1. (0 1 0) ordered Hf₀.₅Zr₀.₅O₂ surface [P2₁/m, no. 11], 3.6 Å thick: LDA calculated band-gap energy 3.49 eV
2. (0 0 1) ZrSi₂ surface [Fddd, no. 70], 11.2 Å thick: r2SCAN calculated band-gap energy 0.00 eV [experiment: bulk ZrSi2 (Cmcm): band gap = 0 eV (metallic, no gap)]